Compound; System; Functional; Remark; Result
amorphous SiO2; barium incorporated on the silicon site (BaSi), mean over sites; HSE06; "this method missed its lab check; a learned potential made the glass; HSE06 spreads holes too much in silica"; "E_t − E_V, vertical transition -1 → 0 1.43 eV; vertical transition level (-1 → 0), depth below the conduction band minimum 6.06 eV; E_t − E_V, vertical transition -1 → -2 6.23 eV; vertical transition level (-1 → -2), depth below the conduction band minimum 1.26 eV; E_t − E_V, vertical transition -2 → -1 2.73 eV; vertical transition level (-2 → -1), depth below the conduction band minimum 4.77 eV"
amorphous zirconium tantalum niobium oxide (Zr0.5Ta0.28Nb0.22O2.25); -; r2SCAN+rVV10; "a learned potential made the glass; this method failed its lab check; its conductivities tend to be low"; 600 K thermal conductivity by the Allen-Feldman (AF) method 1.01 W m⁻¹ K⁻¹
amorphous SiC5.667 (ρ = 2.106 g/cm³); -; r2SCAN+rVV10; a learned potential made the glass; "harmonic heat capacity at 500 K 1.17 kJ/(kg K); harmonic heat capacity at 600 K 1.29 kJ/(kg K)"
amorphous aluminum niobium magnesium hafnium oxide (Al0.38Nb0.3Mg0.18Hf0.14O1.78); -; r2SCAN+rVV10; a learned potential made the glass; "harmonic heat capacity at 100 K 0.185 kJ/(kg K); harmonic heat capacity at 150 K 0.295 kJ/(kg K); harmonic heat capacity at 200 K 0.385 kJ/(kg K); harmonic heat capacity at 250 K 0.456 kJ/(kg K); harmonic heat capacity at 300 K 0.510 kJ/(kg K); harmonic heat capacity at 400 K 0.581 kJ/(kg K)"
amorphous Ge-S-Se (35 at.% S and 23 at.% Se, balance Ge); -; r2SCAN+rVV10; "a learned potential made the glass; its conductivities tend to be high"; "Cahill-Pohl minimum thermal conductivity at 300 K 0.38 W m⁻¹ K⁻¹; Cahill-Pohl minimum thermal conductivity at high temperature 0.39 W m⁻¹ K⁻¹; longitudinal sound velocity 2.87 km/s; transverse sound speed c_T 1.61 km/s"
amorphous hafnium zirconium barium oxide (Hf0.4Zr0.4Ba0.2O1.8); -; r2SCAN+rVV10; "a learned potential made the glass; this method failed its lab check; its conductivities tend to be low"; "100 K thermal conductivity by the Allen-Feldman (AF) method 0.362 W m⁻¹ K⁻¹; 150 K thermal conductivity by the Allen-Feldman (AF) method 0.494 W m⁻¹ K⁻¹; 200 K thermal conductivity by the Allen-Feldman (AF) method 0.592 W m⁻¹ K⁻¹; 250 K thermal conductivity by the Allen-Feldman (AF) method 0.662 W m⁻¹ K⁻¹; 400 K thermal conductivity by the Allen-Feldman (AF) method 0.771 W m⁻¹ K⁻¹; 500 K thermal conductivity by the Allen-Feldman (AF) method 0.804 W m⁻¹ K⁻¹"
amorphous Fe-B-Nb (12 at.% B and 10 at.% Nb, balance Fe); -; r2SCAN; a learned potential made the glass; "harmonic heat capacity at 500 K 0.440 kJ/(kg K); harmonic heat capacity at 600 K 0.446 kJ/(kg K)"
amorphous Si₁₈.₂Sc₉.₈La₈.₄O₆₃.₆; -; a learned potential; -; "density 3.737 g/cc; atomic number density 71.864 atoms/nm³; mean coordination number (CN) of cations 5.234"
amorphous Te-Ge-As (24 at.% Ge and 12 at.% As, balance Te); -; r2SCAN+rVV10; "a learned potential made the glass; this method failed its lab check; its conductivities tend to be low"; 600 K thermal conductivity by the Allen-Feldman (AF) method 0.135 W m⁻¹ K⁻¹
amorphous Si44C26H24O6 at 2.116 g/cm³; -; r2SCAN+rVV10; a learned potential made the glass; "electronic dielectric constant ε_el 5.86; ε(0) 8.48"
amorphous IWO (In:W = 89:11); -; r2SCAN+rVV10; a learned potential made the glass; "harmonic heat capacity at 100 K 0.162 kJ/(kg K); harmonic heat capacity at 150 K 0.232 kJ/(kg K); harmonic heat capacity at 200 K 0.284 kJ/(kg K); harmonic heat capacity at 250 K 0.323 kJ/(kg K); harmonic heat capacity at 300 K 0.350 kJ/(kg K); harmonic heat capacity at 400 K 0.385 kJ/(kg K)"
amorphous La2Hf2O7; nitrogen incorporated on the oxygen site (NO), mean over sites, Fermi level at the valence band's top, against N2 molecules and O2 molecules; r2SCAN; "the same calculation in HSE06 failed its lab check; a learned potential made the glass"; "formation energy of the +1 charge state 3.98 eV; formation energy of the 0 charge state 5.31 eV; formation energy of the -1 charge state 6.75 eV"
amorphous hafnium zirconium lanthanum oxide (Hf0.39Zr0.36La0.25O1.875); -; r2SCAN+rVV10; a learned potential made the glass; "electronic dielectric constant ε_el 4.48; ε(0) 23.9"
amorphous Se-Si-Ge (32 at.% Si and 29 at.% Ge, balance Se); -; r2SCAN+rVV10; "a learned potential made the glass; this method failed its lab check; its conductivities tend to be low"; 600 K thermal conductivity by the Allen-Feldman (AF) method 0.235 W m⁻¹ K⁻¹
amorphous tantalum titanium silicon lanthanum oxide (Ta0.44Ti0.3Si0.21La0.05O2.195); -; r2SCAN+rVV10; "a learned potential made the glass; this method failed its lab check; its conductivities tend to be low"; "100 K thermal conductivity by the Allen-Feldman (AF) method 0.362 W m⁻¹ K⁻¹; 150 K thermal conductivity by the Allen-Feldman (AF) method 0.498 W m⁻¹ K⁻¹; 200 K thermal conductivity by the Allen-Feldman (AF) method 0.598 W m⁻¹ K⁻¹; 250 K thermal conductivity by the Allen-Feldman (AF) method 0.673 W m⁻¹ K⁻¹; 400 K thermal conductivity by the Allen-Feldman (AF) method 0.805 W m⁻¹ K⁻¹; 500 K thermal conductivity by the Allen-Feldman (AF) method 0.851 W m⁻¹ K⁻¹"
amorphous silicon germanium calcium oxide (Si0.57Ge0.29Ca0.14O1.86); -; r2SCAN; a learned potential made the glass; ε_s 5.878
amorphous tin hafnium indium oxide (Sn0.66Hf0.18In0.16O1.92); -; r2SCAN with HSE06's shift; a learned potential made the glass; "theoretical E_Tauc 2.701 eV; refractive index (633 nm) 2.069"
amorphous Hf77Al15Zr8 oxide; -; r2SCAN+rVV10; a learned potential made the glass; "harmonic heat capacity at 100 K 0.122 kJ/(kg K); harmonic heat capacity at 150 K 0.184 kJ/(kg K); harmonic heat capacity at 200 K 0.234 kJ/(kg K); harmonic heat capacity at 250 K 0.273 kJ/(kg K); harmonic heat capacity at 300 K 0.301 kJ/(kg K); harmonic heat capacity at 400 K 0.338 kJ/(kg K)"
amorphous Hf52Ta48 oxide; -; r2SCAN+rVV10; a learned potential made the glass; "harmonic heat capacity at 100 K 0.119 kJ/(kg K); harmonic heat capacity at 150 K 0.176 kJ/(kg K); harmonic heat capacity at 200 K 0.221 kJ/(kg K); harmonic heat capacity at 250 K 0.254 kJ/(kg K); harmonic heat capacity at 300 K 0.280 kJ/(kg K); harmonic heat capacity at 400 K 0.313 kJ/(kg K)"
amorphous Ge-Se-Te (30 at.% Se and 23 at.% Te, balance Ge); -; r2SCAN+rVV10; a learned potential made the glass; "electronic dielectric constant ε_el 14.1; ε(0) 27.0"
amorphous Zr54Ni46; -; r2SCAN; "a learned potential made the glass; this method failed its lab check"; "κ_total at 300 K 4.96 W m⁻¹ K⁻¹; 300 K electronic heat conductivity λ_e 4.32 W m⁻¹ K⁻¹; lattice thermal conductivity at 300 K 0.64 W m⁻¹ K⁻¹"
amorphous Nb62Ti23Zr15 oxide; -; r2SCAN+rVV10; a learned potential made the glass; "density 4.460 g/cc; Young modulus 86.108 GPa; cation coordination number (mean) 5.740; mean bond distance 1.987 Å; ΔE_form -3.046 eV/atom"
amorphous niobium titanium oxide (Nb0.5Ti0.5O2.25); -; r2SCAN+rVV10; a learned potential made the glass; "average Born dynamical charge of niobium 6.38 e; average Born dynamical charge of oxygen -2.63 e; average Born dynamical charge of titanium 5.37 e"
amorphous tantalum niobium hafnium oxide (Ta0.58Nb0.28Hf0.14O2.43); -; r2SCAN+rVV10; "a learned potential made the glass; this method failed its lab check; its conductivities tend to be low"; "100 K thermal conductivity by the Allen-Feldman (AF) method 0.357 W m⁻¹ K⁻¹; 150 K thermal conductivity by the Allen-Feldman (AF) method 0.479 W m⁻¹ K⁻¹; 200 K thermal conductivity by the Allen-Feldman (AF) method 0.566 W m⁻¹ K⁻¹; 250 K thermal conductivity by the Allen-Feldman (AF) method 0.629 W m⁻¹ K⁻¹; 400 K thermal conductivity by the Allen-Feldman (AF) method 0.739 W m⁻¹ K⁻¹; 500 K thermal conductivity by the Allen-Feldman (AF) method 0.775 W m⁻¹ K⁻¹"
amorphous Hf25.5Al15O31.5N28; -; r2SCAN+rVV10; a learned potential made the glass; "density 7.982 g/cc; Young modulus 163.574 GPa; cation coordination number (mean) 5.261; mean bond distance 2.049 Å; ΔE_form -2.566 eV/atom"
amorphous Hf45Al26Zr22Ti7 oxide; -; r2SCAN+rVV10; a learned potential made the glass; "harmonic heat capacity at 100 K 0.139 kJ/(kg K); harmonic heat capacity at 150 K 0.218 kJ/(kg K); harmonic heat capacity at 200 K 0.283 kJ/(kg K); harmonic heat capacity at 250 K 0.333 kJ/(kg K); harmonic heat capacity at 300 K 0.370 kJ/(kg K); harmonic heat capacity at 400 K 0.418 kJ/(kg K)"
amorphous Se-As-Sn-Te (15 at.% As, 9 at.% Sn and 7 at.% Te, balance Se); -; r2SCAN with HSE06's shift; "a learned potential made the glass; this method failed a lab check: Tauc gap, between like materials"; theoretical E_Tauc 1.247 eV
amorphous ZnSnO3; hafnium incorporated on the tin site (HfSn); HSE06; "this method missed its lab check; a learned potential made the glass; only 2 of 6 sites gave a value"; standard deviation over sites of the vertical charge transition level above the VBM, charge 0 to +1 0.07 eV
amorphous aluminum silicon yttrium scandium oxide (Al0.56Si0.32Y0.07Sc0.05O1.66); -; a learned potential; -; "density 2.884 g/cc; atomic number density 78.148 atoms/nm³; mean coordination number (CN) of cations 4.459"
amorphous Ga2O3; P on Ga's site; HSE06; "this method missed its lab check; a learned potential made the glass; only 2 of 6 sites gave a value"; standard deviation over sites of the vertical charge transition level above the VBM, charge +1 to +2 1.10 eV
amorphous Si:H (18 at.% H, ρ = 2.341 g/cm³); -; r2SCAN+rVV10; a learned potential made the glass; "harmonic heat capacity at 100 K 0.307 kJ/(kg K); harmonic heat capacity at 150 K 0.473 kJ/(kg K); harmonic heat capacity at 200 K 0.606 kJ/(kg K); harmonic heat capacity at 250 K 0.704 kJ/(kg K); harmonic heat capacity at 300 K 0.774 kJ/(kg K); harmonic heat capacity at 400 K 0.863 kJ/(kg K)"
amorphous aluminum silicon boron oxide (Al0.63Si0.22B0.15O1.61); -; r2SCAN+rVV10; a learned potential made the glass; "density 2.730 g/cc; Young modulus 104.764 GPa; cation coordination number (mean) 4.143; mean bond distance 1.717 Å; ΔE_form -3.023 eV/atom"